r2SCAN+rVV10 predicts that Ag2K2Se4Zr in C222, no. 21 has a gap slope with pressure of 21.6 meV/GPa, a computed gap slope with log volume of -0.57 eV, a computed least direct gap slope with log volume of 1.89 eV and a hydrostatic bulk modulus of 26.6 GPa.

r2SCAN meta-GGA gives Li6O11Sr3Ta2 in Pmma, no. 51 a gap slope with pressure of -1.0 meV/GPa, a computed gap slope with log volume of 0.10 eV, a computed least direct gap slope with log volume of -1.12 eV and a hydrostatic bulk modulus of 102 GPa.

r2SCAN meta-GGA gives spinel zinc gallate a gap slope with pressure of 36.3 meV/GPa, a computed gap slope with log volume of -7.19 eV, a computed least direct gap slope with log volume of -7.35 eV and a hydrostatic bulk modulus of 198 GPa. Measurements on it find a bulk modulus of 233 GPa (spinel).

r2SCAN+rVV10 gives C5H10CuO6 in P2_1, no. 4 a gap slope with pressure of 16.4 meV/GPa, a computed gap slope with log volume of -0.40 eV, a computed least direct gap slope with log volume of 0.96 eV, a log moment slope with log volume of 0.02 and a hydrostatic bulk modulus of 24.4 GPa.

r2SCAN+rVV10 predicts that Sr4GeSe5 in I4 has a gap slope with pressure of -62.9 meV/GPa, a computed gap slope with log volume of 2.81 eV, a computed least direct gap slope with log volume of 2.30 eV and a hydrostatic bulk modulus of 44.7 GPa.

r2SCAN meta-GGA predicts that B4F2Nd4O11 in C2/c, no. 15 (remark: 4f levels left out) has a gap slope with pressure of 22.5 meV/GPa, a computed gap slope with log volume of -3.39 eV, a computed least direct gap slope with log volume of -3.98 eV and a hydrostatic bulk modulus of 151 GPa.

r2SCAN meta-GGA predicts that BaF5Pd in P-1, no. 2 has a gap slope with pressure of -29.4 meV/GPa, a computed gap slope with log volume of 1.27 eV, a computed least direct gap slope with log volume of 0.66 eV and a hydrostatic bulk modulus of 43.3 GPa.

r2SCAN+rVV10 predicts that C6H12Cl6N8O2P6 in P-1, no. 2 has a gap slope with pressure of 8.4 meV/GPa, a computed gap slope with log volume of -0.11 eV, a computed least direct gap slope with log volume of -0.23 eV and a hydrostatic bulk modulus of 13.0 GPa.

r2SCAN+rVV10 predicts that C9H25NOPbSi2 in P-1, no. 2 has a gap slope with pressure of 45.2 meV/GPa, a computed gap slope with log volume of -0.38 eV, a computed least direct gap slope with log volume of -0.35 eV and a hydrostatic bulk modulus of 8.4 GPa.

r2SCAN+rVV10 gives InSe2 in C2/m, no. 12 a gap slope with pressure of -5.4 meV/GPa, a computed gap slope with log volume of 0.17 eV, a computed least direct gap slope with log volume of 3.45 eV and a hydrostatic bulk modulus of 30.7 GPa.

r2SCAN meta-GGA predicts that AlIrRuTi in F-43m, no. 216 has a gap slope with pressure of -5.8 meV/GPa, a computed gap slope with log volume of 1.42 eV, a computed least direct gap slope with log volume of -1.50 eV and a hydrostatic bulk modulus of 246 GPa.

r2SCAN+rVV10 predicts that SbSe3Si in R-3, no. 148 has a gap slope with pressure of -136 meV/GPa, a computed gap slope with log volume of 3.32 eV, a computed least direct gap slope with log volume of 3.32 eV and a hydrostatic bulk modulus of 24.5 GPa.

r2SCAN meta-GGA predicts that Li8Bi2PdO10 in C2/m has a gap slope with pressure of 40.9 meV/GPa, a computed gap slope with log volume of -3.32 eV, a computed least direct gap slope with log volume of -3.76 eV and a hydrostatic bulk modulus of 81.1 GPa.

r2SCAN+rVV10 predicts that Ca2Se3Sr in P-3m1, no. 164 has a gap slope with pressure of -45.2 meV/GPa, a computed gap slope with log volume of 2.32 eV, a computed least direct gap slope with log volume of 1.57 eV and a hydrostatic bulk modulus of 51.3 GPa.

r2SCAN+U predicts that perovskite CoF3Na has a gap slope with pressure of -14.9 meV/GPa, a computed gap slope with log volume of 1.13 eV, a computed least direct gap slope with log volume of 1.16 eV, a log moment slope with log volume of 0.04 and a hydrostatic bulk modulus of 75.9 GPa.

r2SCAN meta-GGA predicts that MnO6PdPt in P-31c, no. 163 has a gap slope with pressure of 15.7 meV/GPa, a computed gap slope with log volume of -3.41 eV, a computed least direct gap slope with log volume of -3.88 eV, a log moment slope with log volume of 0.80 and a hydrostatic bulk modulus of 217 GPa.

r2SCAN meta-GGA predicts that Ba2CuMg2P3 in P6_3/mmc, no. 194 has a gap slope with pressure of -21.5 meV/GPa, a computed gap slope with log volume of 1.24 eV, a computed least direct gap slope with log volume of 0.01 eV and a hydrostatic bulk modulus of 57.6 GPa.

r2SCAN+U gives Ba2CrO3F in P4/nmm a gap slope with pressure of 34.0 meV/GPa, a computed gap slope with log volume of -3.11 eV, a computed least direct gap slope with log volume of -3.10 eV, a log moment slope with log volume of 0.14 and a hydrostatic bulk modulus of 91.6 GPa.

r2SCAN meta-GGA predicts that SrCu(CO3)2 in P-1 has a gap slope with pressure of 31.5 meV/GPa, a computed gap slope with log volume of -1.40 eV, a computed least direct gap slope with log volume of 3.70 eV, a log moment slope with log volume of 0.15 and a hydrostatic bulk modulus of 44.4 GPa.

r2SCAN+U predicts that Ca3Mn2O7 in Cmcm, no. 63 has a gap slope with pressure of 24.6 meV/GPa, a computed gap slope with log volume of -4.12 eV, a computed least direct gap slope with log volume of -4.12 eV, a log moment slope with log volume of 0.45 and a hydrostatic bulk modulus of 167 GPa.

r2SCAN+rVV10 predicts that AgBaTe3Y in P2_1/m, no. 11 has a gap slope with pressure of -61.2 meV/GPa, a computed gap slope with log volume of 2.22 eV, a computed least direct gap slope with log volume of 1.52 eV and a hydrostatic bulk modulus of 36.3 GPa.

r2SCAN meta-GGA gives In2Na2S6Si in Cc, no. 9 a gap slope with pressure of 12.3 meV/GPa, a computed gap slope with log volume of -0.29 eV, a computed least direct gap slope with log volume of -0.29 eV and a hydrostatic bulk modulus of 23.8 GPa.

r2SCAN+U predicts that FeO4Pb in P2/c, no. 13 has a gap slope with pressure of 7.4 meV/GPa, a computed gap slope with log volume of -1.09 eV, a computed least direct gap slope with log volume of -1.81 eV, a log moment slope with log volume of 0.31 and a hydrostatic bulk modulus of 148 GPa.

r2SCAN meta-GGA predicts that BaN2O2Si2 in Pbcn, no. 60 has a gap slope with pressure of 16.7 meV/GPa, a computed gap slope with log volume of -1.71 eV, a computed least direct gap slope with log volume of -1.71 eV and a hydrostatic bulk modulus of 102 GPa.